RPBE on rescaled PBEsol geometries predicts that cleavage through a sheet of Si on Fe sites in the (100) plane of Fe [Im-3m] (1 Si per 4 primitive in-plane unit cells (planar density 3.22 × 10¹⁴ cm⁻²), electrically neutral cell, fracture plane between layers initially 1.39 Å apart) (remark: the same calculation in PBEsol missed its lab check) has a change in the relaxed work of separation per Si atom (its segregation energy from the crystal to the new surface, negative if it embrittles) of -0.41 eV and a relative change in the relaxed work of separation (from the pure crystal's) of -4.5 %.